Simulation summary

crystal	space group	system	functional	result
Ba-Pt-In compound BaPt$_{2}$In	R$\bar{3}$m	-	HSE06	second-order elastic constant C$_{13}$ 23.79 GPa; second-order elastic constant C$_{33}$ 85.97 GPa; second-order elastic constant C$_{44}$ 15.28 GPa; polycrystalline Poisson's ratio ν (Hill average) 0.316; polycrystalline longitudinal elastic wave velocity v$_{l}$ 3.059 km/s; isotropic aggregate V$_{S}$ 1.588 km/s
Cu2CdSnTe4	I-42m	-0.8% uniaxial strain along [001]	LDA	energy relative to the unstrained structure 0.239 meV/atom; σ$_{uniaxial}$ (tensile > 0) -0.304 GPa
barium silver phosphide (Ba$_{2}$AgP)	R$\bar{3}$m	-	PBEsol	directionally averaged hole effective mass (harmonic mean) 0.935 m_e; isotropic shear modulus μ (Hill approximation) 12.39 GPa; E$_{Hill}$ 31.75 GPa; second-order elastic constant C$_{11}$ 44.00 GPa; second-order elastic constant C$_{12}$ 14.47 GPa
tetragonal SrGaAlSe4	P4/nbm	-	HSE06	θ$_{D}$ from the mean sound velocity 231.8 K